First-principles data

With EAM (force field), we obtain for Ni7PtAl4 (space group Pm) a bulk modulus of 103 GPa. Calculations on Ti5CuAl4 (space group P4/mmm) with GGA-PBEsol yield a ΔE_f of -0.35 eV/atom. Calculations on Hf2ZrNi3PdAs4 (space group Cm) with B1WC yield a calculated bandgap energy of 0.88 eV. With r2SCAN meta-GGA, we obtain for the (11-20) surface plane of Ru2RhCoAl4 (space group R3m) (8.3 Å thick film) a work function Φ of 4.75 eV.